Computed values

SevenNet-0 (machine-learned potential) gives tetragonal Co₂ZrSi₂ [I4/mmm] (uniaxial strain ∥ [110]: -1.5%) a strain-induced change in total energy of 1.627 meV per atom and a uniaxial stress (tension positive) of -2.614 GPa.
rVV10 gives rhombohedral carbon [R3̄m] (+1% [112̄0] uniaxial strain, lateral dimensions fixed) a strain-induced change in total energy of 2.843 meV per atom and a uniaxial stress (tension positive) of 9.955 GPa.
DFT (PBEsol) gives SnGeSe2 [Pm] (+1.2% shear strain between [001] and [010]) a strain-induced change in total energy of 0.152 meV per atom and a shear stress τ of 0.154 GPa.
PBE+D3(BJ) predicts that orthorhombic NbWTe₄ [Pmn2₁] (biaxially strained by +1.2% in the (100) plane) (remark: doubtful) has a strain-induced change in total energy of 2.677 meV per atom.
Stillinger-Weber (force field) predicts that trigonal Zn₃S₂Se [P3m1] ((0001) in-plane biaxial strain of +3.6%, no out-of-plane cell relaxation) has a strain-induced change in total energy of 30.27 meV per atom and a mean in-plane stress (negative in compression) of 6.154 GPa.
WC gives triclinic BiSbAs₂O₁₀ [P1̄] (biaxially strained by +1% in the (100) plane) a strain-induced change in total energy of 0.946 meV per atom and a mean in-plane stress (negative in compression) of 1.057 GPa.
r2SCAN meta-GGA gives stannite Cu₂HgSnSe₄ [I4̄2m] (shear strain of +1.5% between the [100] and [001] directions) a strain-induced change in total energy of 0.505 meV per atom and a shear stress τ of 0.443 GPa.
rev-vdW-DF2 gives trigonal ScGe₂SbS₅ [P3m1] ((0001) in-plane biaxial strain of +2%, no out-of-plane cell relaxation) a strain-induced change in total energy of 6.650 meV per atom and a mean in-plane stress (negative in compression) of 2.532 GPa.
CHGNet 0.3.0+D3(BJ) (machine-learned potential) predicts that Al3NPAs [P3m1] (-2.4% biaxial strain in the (0001) plane, other dimensions held) (remark: doubtful: it relaxed to a cell whose proportions differ from the given one's by over 8%) has a strain-induced change in total energy of 8.165 meV per atom and a mean in-plane stress (negative in compression) of -3.718 GPa.
PET-OMAD-S (machine-learned potential) predicts that TiSiO4 [P-6m2] (+3% uniaxial strain along [1-100], other dimensions held) has a strain-induced change in total energy of 8.563 meV per atom and a uniaxial stress (tension positive) of 4.416 GPa.
PET-MAD-S 1.6 (machine-learned potential) predicts that orthorhombic Ga₂AlN₃ [Immm] (uniaxial strain ∥ [100]: -2%) has a strain-induced change in total energy of 5.271 meV per atom and a uniaxial stress (tension positive) of -9.642 GPa.
PET-OMat-S+D3(BJ) (machine-learned potential) gives tetragonal ordered Zr₀.₅Ti₀.₅O₂ [I4̄m2] ((001) in-plane biaxial strain of +2%, no out-of-plane cell relaxation) a strain-induced change in total energy of 13.71 meV per atom and a mean in-plane stress (negative in compression) of 8.036 GPa.
DFT (PBEsol) gives orthorhombic ordered PdIn₀.₅Al₁.₅ [Fmm2] (biaxially strained by -2% in the (100) plane) (remark: doubtful) a strain-induced change in total energy of 5.977 meV per atom.
PET-MAD-S 1.6 (machine-learned potential) gives monoclinic ordered PbS₀.₅Se₀.₅ [P2/m] (biaxially strained by -1% in the (010) plane) a strain-induced change in total energy of 1.530 meV per atom and a mean in-plane stress (negative in compression) of -0.898 GPa.
MACE-MPA-0 (machine-learned potential) predicts that Mo2CoNiP2 [P-62m] (+1% biaxial strain in the (0001) plane) has a strain-induced change in total energy of 2.417 meV per atom and a mean in-plane stress (negative in compression) of 3.224 GPa.
DFT (PBE) gives Ruddlesden-Popper Sr2TiO4 [I4/mmm] (+2% biaxial strain in the (110) plane) a strain-induced change in total energy of 7.961 meV per atom and a mean in-plane stress (negative in compression) of 4.610 GPa.
DFT (PBE) predicts that monoclinic GeSi₂O₆ [C2] ((001) in-plane biaxial strain of +2%, no out-of-plane cell relaxation) has a strain-induced change in total energy of 2.179 meV per atom and a mean in-plane stress (negative in compression) of 1.568 GPa.
DFT (PBEsol) predicts that rhombohedral ordered In₀.₅Ga₁.₅O₃ [R3] (uniaxial strain ∥ [0001]: +0.75%) has a strain-induced change in total energy of 0.295 meV per atom and a uniaxial stress (tension positive) of 1.755 GPa.
DFT (PBE) gives trigonal ordered Cd₀.₂₅Zn₀.₇₅S [P3m1] (biaxially strained by -0.75% in the (101̄0) plane) a strain-induced change in total energy of 0.871 meV per atom and a mean in-plane stress (negative in compression) of -0.867 GPa.
rev-vdW-DF2 gives YGe2InTe5 [P3m1] (-2% biaxial strain in the (0001) plane) a strain-induced change in total energy of 6.296 meV per atom and a mean in-plane stress (negative in compression) of -1.678 GPa.
PET-OMat-S (machine-learned potential) predicts that RuCoSi2 [P21] (-4.5% biaxial strain in the (001) plane) has a strain-induced change in total energy of 52.86 meV per atom and a mean in-plane stress (negative in compression) of -16.59 GPa.
vdW-DF2 predicts that SnGeO4 [P21/c] (+1% biaxial strain in the (001) plane, other dimensions held) has a strain-induced change in total energy of 2.136 meV per atom and a mean in-plane stress (negative in compression) of 2.837 GPa.
MEAM (force field) predicts that tetragonal Mn₂Co₃Ni₃ [P4̄m2] (uniaxial strain ∥ [001]: -1%) has a strain-induced change in total energy of 0.496 meV per atom and a uniaxial stress (tension positive) of -1.409 GPa.
CHGNet 0.3.0 (machine-learned potential) predicts that monoclinic KCr₃O₈ [C2/m] (uniaxial strain ∥ [001]: -2%) has a strain-induced change in total energy of 0.470 meV per atom and a uniaxial stress (tension positive) of -0.491 GPa.
MACE-MPA-0+D3(BJ) (machine-learned potential) gives monoclinic LiBiHf₂O₆ [C2/m] (biaxially strained by +1.6% in the (001) plane) a strain-induced change in total energy of 2.455 meV per atom and a mean in-plane stress (negative in compression) of 1.382 GPa.
EAM (force field) gives orthorhombic FePtPdNi [Pmmm] (uniaxial strain ∥ [001]: +1%) a strain-induced change in total energy of 0.367 meV per atom and a uniaxial stress (tension positive) of 0.899 GPa.
rigid-ion Morse (force field) predicts that orthorhombic Ti₂GeO₆ [C222] (uniaxial strain ∥ [100]: +1.2%) has a strain-induced change in total energy of 0.559 meV per atom and a uniaxial stress (tension positive) of 0.813 GPa.
PET-OMAD-S (machine-learned potential) gives A15 V₃Ge (uniaxial strain ∥ [111]: +2%) a strain-induced change in total energy of 2.747 meV per atom and a uniaxial stress (tension positive) of 3.436 GPa.
SevenNet-l3i5+D3(BJ) (machine-learned potential) predicts that cubic ordered MgSe₀.₇₅S₀.₂₅ [Pm3̄m] (shear strain of +3.6% between the [001] and [110] directions) has a strain-induced change in total energy of 3.206 meV per atom and a shear stress τ of 1.481 GPa.
PET-OMAD-S (machine-learned potential) gives MgCdSSe [P3m1] (+1.2% biaxial strain in the (10-10) plane) a strain-induced change in total energy of 1.536 meV per atom and a mean in-plane stress (negative in compression) of 0.822 GPa.
SevenNet-0 (machine-learned potential) predicts that rhombohedral MnFe₂Ge [R3̄m] (biaxially strained by +3% in the (0001) plane) has a strain-induced change in total energy of 23.55 meV per atom and a mean in-plane stress (negative in compression) of 10.09 GPa.
DFT (PBEsol) predicts that monoclinic InGa₂AlP₄ [Cm] (shear strain of +1.5% between the [010] and [001] directions) has a strain-induced change in total energy of 0.663 meV per atom and a shear stress τ of 0.662 GPa.